Computed values

We ran B2GP-PLYP-D3(BJ)//ωB97X-D3(BJ) on the electron-attachment-induced fragmentation of vapor-phase AsH2(CF3) into AsH(CF3)⁻ and neutral H (remark: not checked against measurements) and found that its thermochemical threshold at 0 K is 1.17 eV.
When the gas-phase dissociative ionization e⁻ + Hf(SH)2 → Hf(SH)⁺ + SH + 2 e⁻ is calculated with PBE0-D3(BJ)//ωB97X-D3(BJ) (remark: not checked against measurements), the thermochemical threshold at 0 K is 10.72 eV.
When the gas-phase ion-pair formation e⁻ + ZrF(NMe2) → ZrF⁺ + NMe2⁻ + e⁻ is calculated with B2GP-PLYP-D3(BJ)//ωB97X-D3(BJ) (remark: not checked against measurements; a ground state's spin is unsure), the thermochemical threshold at 0 K is 10.15 eV.
When the gas-phase dissociative electron attachment e⁻ + MoCl5(SMe) → MoCl5 + SMe⁻ is calculated with B2GP-PLYP-D3(BJ)//ωB97X-D3(BJ) (remark: not checked against measurements), the thermochemical threshold at 0 K is -0.89 eV.
When the ionizing electron–GeH(OH)2 collision producing GeH(OH) + OH⁺ + 2e in the gas phase is calculated with B2GP-PLYP-D3(BJ)//ωB97X-D3(BJ) (remark: not checked against measurements), the thermochemical threshold at 0 K is 15.69 eV.
When the gas-phase dissociative electron attachment e⁻ + Ta(NtBu)(OH)3 → Ta(NtBu)(OH)2 + OH⁻ is calculated with B2GP-PLYP-D3(BJ)//ωB97X-D3(BJ) (remark: not checked against measurements), the thermochemical threshold at 0 K is 3.72 eV.
When the gas-phase EI fragmentation pathway Nb(NH2)2 + e⁻ → [Nb(NH2)]⁺ + NH2 + 2e⁻ is calculated with CCSD(T)//ωB97X-D3(BJ) (remark: not checked against measurements), the thermochemical threshold at 0 K is 10.70 eV.
We ran PBE0-D3(BJ)//ωB97X-D3(BJ) on the gas-phase dissociative electron attachment e⁻ + Si(OMe)3(O2CH) → Si(OMe)3 + O2CH⁻ (remark: not checked against measurements) and found that its thermochemical threshold at 0 K is 1.87 eV.
We ran PBE0-D3(BJ)//ωB97X-D3(BJ) on the gas-phase ion-pair formation e⁻ + Al(NEt2) → Al⁻ + NEt2⁺ (rearranged) + e⁻ (remark: not checked against measurements) and found that its thermochemical threshold at 0 K is 8.22 eV.
We ran ωB97M-V//ωB97X-D3(BJ) on the gas-phase dissociative ionization e⁻ + BH3(OMe2) → BH2(OMe2)⁺ + H + 2 e⁻ (remark: not checked against measurements) and found that its thermochemical threshold at 0 K is 9.29 eV.
We ran r2SCAN-D4//ωB97X-D3(BJ) on the gas-phase DEA channel Ir(CO)(PF3) + e⁻ → Ir(CO) + PF3⁻ (remark: not checked against measurements) and found that its thermochemical threshold at 0 K is 2.12 eV.
When the gas-phase dissociative electron attachment e⁻ + AlH3(NMe3) → AlH2(NMe3)⁻ + H is calculated with PBE0-D3(BJ)//ωB97X-D3(BJ) (remark: not checked against measurements), the thermochemical threshold at 0 K is 3.36 eV.
We ran r2SCAN-D4//ωB97X-D3(BJ) on the gas-phase dissociative electron attachment e⁻ + CF2ClCF2Cl → CF2ClCFCl + F⁻ (parent molecule: 1,2-dichlorotetrafluoroethane) (remark: not checked against measurements) and found that its thermochemical threshold at 0 K is 1.48 eV.
We ran B2GP-PLYP-D3(BJ)//ωB97X-D3(BJ) on the gas-phase dissociative electron attachment e⁻ + In(Me-amd) → In⁻ + Me-amd (Me-amd: N,N'-dimethylacetamidinato) (remark: not checked against measurements; an atom's spin-orbit lowering may be too small) and found that its thermochemical threshold at 0 K is 3.19 eV.
When the ionizing electron–Zn(CF3)2 collision producing Zn(CF3) + CF3⁺ + 2e in the gas phase is calculated with PBE0-D3(BJ)//ωB97X-D3(BJ) (remark: not checked against measurements), the thermochemical threshold at 0 K is 11.93 eV.
We ran ωB97M-V//ωB97X-D3(BJ) on the gas-phase dissociative electron attachment e⁻ + HSCH2CH2SH → HSCHCH2SH + H⁻ (parent molecule: 1,2-ethanedithiol) (remark: not checked against measurements) and found that its thermochemical threshold at 0 K is 3.17 eV.
We ran CCSD(T)//ωB97X-D3(BJ) on fragmentation of a free RhS molecule into atomic rhodium and the S⁻ anion upon electron capture (remark: not checked against measurements; some of this molecule's thresholds have a large triples correction; a ground state's spin is unsure; an atom's spin-orbit lowering may be too small) and found that its thermochemical threshold at 0 K is 1.53 eV.
When the gas-phase electron-impact dissociative ionization InH3(PH3) + e⁻ → InH3⁺ (weakly bound complex) + PH3 + 2e⁻ is calculated with r2SCAN-D4//ωB97X-D3(BJ) (remark: not checked against measurements), the thermochemical threshold at 0 K is 9.94 eV.
We ran r2SCAN-D4//ωB97X-D3(BJ) on the gas-phase dissociative ionization e⁻ + Si(vinyl)F3 → SiF3⁺ + C2H3 + 2 e⁻ (remark: not checked against measurements) and found that its thermochemical threshold at 0 K is 13.54 eV.
When the gas-phase dissociative ionization e⁻ + SiMe2(SMe) → SiMe2⁺ + SMe + 2 e⁻ is calculated with CCSD(T)//ωB97X-D3(BJ) (remark: not checked against measurements), the thermochemical threshold at 0 K is 10.51 eV.
We ran r2SCAN-D4//ωB97X-D3(BJ) on the gas-phase dissociative ionization e⁻ + Cu(OH)(Me-amd) → Cu(Me-amd)⁺ + OH + 2 e⁻ (Me-amd: N,N'-dimethylacetamidinato) (remark: not checked against measurements) and found that its thermochemical threshold at 0 K is 10.24 eV.
We ran ωB97M-V//ωB97X-D3(BJ) on the gas-phase dissociative electron attachment e⁻ + Mg(NMe2)(OH) → Mg(NMe2)⁻ + OH (remark: not checked against measurements) and found that its thermochemical threshold at 0 K is 3.49 eV.
We ran PBE0-D3(BJ)//ωB97X-D3(BJ) on the gas-phase dissociative ionization e⁻ + GeH3(OMe) → GeH2(OMe) + H⁺ + 2 e⁻ (remark: not checked against measurements) and found that its thermochemical threshold at 0 K is 17.00 eV.
We ran PBE0-D3(BJ)//ωB97X-D3(BJ) on the gas-phase dissociative electron attachment e⁻ + SiH3(NMe2) → SiH2(NMe2) + H⁻ (remark: not checked against measurements) and found that its thermochemical threshold at 0 K is 2.97 eV.
We ran r2SCAN-D4//ωB97X-D3(BJ) on the gas-phase ion-pair formation e⁻ + CaMe → Ca⁺ + CH3⁻ + e⁻ (remark: not checked against measurements) and found that its thermochemical threshold at 0 K is 7.64 eV.
We ran ωB97M-V//ωB97X-D3(BJ) on the gas-phase ion-pair formation e⁻ + ZrFCl → ZrF⁺ + Cl⁻ + e⁻ (remark: not checked against measurements) and found that its thermochemical threshold at 0 K is 8.29 eV.
When fragmentation of a free ICl molecule into atomic iodine and the Cl⁻ anion upon electron capture is calculated with ωB97M-V//ωB97X-D3(BJ) (remark: not checked against measurements), the thermochemical threshold at 0 K is -1.55 eV.
We ran B2GP-PLYP-D3(BJ)//ωB97X-D3(BJ) on the gas-phase dissociative electron attachment e⁻ + TiCl(OMe)2 → TiCl(OMe)⁻ + OCH3 (remark: not checked against measurements; spin-contaminated) and found that its thermochemical threshold at 0 K is 3.90 eV.
We ran r2SCAN-D4//ωB97X-D3(BJ) on the gas-phase dissociative electron attachment e⁻ + Ti(MeCp)Cl3 → TiCl3⁻ + MeCp (remark: not checked against measurements) and found that its thermochemical threshold at 0 K is 1.37 eV.
We ran PBE0-D3(BJ)//ωB97X-D3(BJ) on dissociative electron capture by gaseous MoO2Br to give MoO2 + Br⁻ (remark: not checked against measurements) and found that its thermochemical threshold at 0 K is 0.66 eV.
When the gas-phase ion-pair formation e⁻ + BMe(OiPr) → BMe⁺ + OiPr⁻ + e⁻ is calculated with ωB97M-V//ωB97X-D3(BJ) (remark: not checked against measurements), the thermochemical threshold at 0 K is 11.69 eV.
When the gas-phase DI channel e⁻ + ScFCl2 → 2e⁻ + ScFCl⁺ + Cl is calculated with B2GP-PLYP-D3(BJ)//ωB97X-D3(BJ) (remark: not checked against measurements), the thermochemical threshold at 0 K is 12.33 eV.